DFT results

We ran LDA on Sb substituting for Pt in PtSeTe (space group P3m1) (1 in 9) and found that its density of states within about 0.4 eV of the Fermi energy is 0.361 states/eV per atom.
When a neutral S monovacancy in PdSSe (space group Pca2_1) (calculated in a cell of 24 atoms) is calculated with rev-vdW-DF2 (remark: doubtful), the density of states within about 0.4 eV of the Fermi energy is 0.297 states/eV per atom.
We ran r2SCAN on a Zn atom occupying a Ni lattice site (next to 4 Co, 4 Fe and 4 Ni) in Co3Fe2Ni3 (space group P4mm) (x_Zn = 16.7%) and found that its density of states within about 0.4 eV of the Fermi energy is 0.664 states/eV per atom, its spin polarization ratio near the Fermi energy is -58.49 %, its total spin magnetic moment of the cell is 24.59 μB and its highest spin moment of any atom is 2.929 μB.
We ran r2SCAN on a N atom occupying an O lattice site in OTi (space group Pm-3m) (sublattice concentration 1/12) and found that its density of states within about 0.4 eV of the Fermi energy is 0.651 states/eV per atom.